First-principles data

Ti7VSi8 (Pmmm), Hf substituting for Ti (site 5 of 5), 14.3% Hf | HISS+SOC | N(E) within ~0.4 eV of EF 0.376 states/eV per atom
MgSc₄Ir₂Cu (R3̄m), neutral Cu_Ir defect, 32-atom supercell | r2SCAN meta-GGA | average outward movement of the atoms coordinating the defect site 0.020 angstrom | largest displacement magnitude among host-lattice atoms 0.070 angstrom